First-principles data

CoCu2Zr [I4/mmm, #139], Co(Cu) (q = 0), 36-atom cell
functional: DFT-PBEsol
D(E) averaged from about 0.4 eV below to about 0.4 eV above E_F: 0.381 states/eV per atom

Mg2Rh3In [P4/mmm]
functional: DFT (r2SCAN)
D(E) averaged from about 0.4 eV below to about 0.4 eV above E_F: 0.426 states/eV per atom

Ti3Ga2O [P4132], Al substituting for Ga, 1 in 8
functional: DFT-PBEsol
D(E) averaged from about 0.4 eV below to about 0.4 eV above E_F: 0.485 states/eV per atom

IrNb3 [Pm-3n, #223], Pb(Nb), 1 in 24
functional: DFT (r2SCAN)
D(E) averaged from about 0.4 eV below to about 0.4 eV above E_F: 0.664 states/eV per atom

Au2BaMg2 [I4/mmm, #139]
functional: HSE12
D(E) averaged from about 0.4 eV below to about 0.4 eV above E_F: 0.410 states/eV per atom

NbNi35 [P-6m2, #187]
functional: DFT (LDA)
D(E) averaged from about 0.4 eV below to about 0.4 eV above E_F: 1.661 states/eV per atom
spin polarization near E_F: -52.38 %
highest spin moment of any atom: 0.625 Bohr magnetons

CoPd3Se6 [R-3, #148]
functional: hybrid DFT (HSE06)
D(E) averaged from about 0.4 eV below to about 0.4 eV above E_F: 0.302 states/eV per atom
G_Hill: 14.35 GPa
modulus of elasticity (Hill average): 39.98 GPa
elastic modulus C11: 129.3 GPa
elastic modulus C12: 58.63 GPa
elastic modulus C13: 42.42 GPa

Fe5Pt4Pd [P2/m], Al substituting for Fe (next to 4 Fe, 2 Pd and 6 Pt), 1 in 20
functional: hybrid DFT (HSE06)
remark: doubtful: the cell isn't fully relaxed
D(E) averaged from about 0.4 eV below to about 0.4 eV above E_F: 0.250 states/eV per atom
spin polarization near E_F: -38.45 %
total magnetization of the cell: 71.03 Bohr magnetons
highest spin moment of any atom: 3.668 Bohr magnetons

monoclinic tantalum(IV) telluride [C2/m, #12], Bi(Te) (site 3 of 3), 1 in 18
functional: vdW-DF-cx
D(E) averaged from about 0.4 eV below to about 0.4 eV above E_F: 0.443 states/eV per atom

AlAs2B3P2 [P3m1, #156], S(P) (site 1 of 2), 1 in 8
functional: TASK
D(E) averaged from about 0.4 eV below to about 0.4 eV above E_F: 0.112 states/eV per atom

Ca2NiPt3Si4 [P-4m2, #115]
functional: MS0
D(E) averaged from about 0.4 eV below to about 0.4 eV above E_F: 0.453 states/eV per atom

Co2Si3V [R3m, #160], Ni(Co) (next to 7 Si and 1 V), 1 in 8
functional: WC
D(E) averaged from about 0.4 eV below to about 0.4 eV above E_F: 0.409 states/eV per atom